Calculations on ordered AlP0.25Sb0.25As0.5 (I-4, #82) with r2SCAN yield a hole effective mass (harmonic mean over directions) of 0.281 m₀.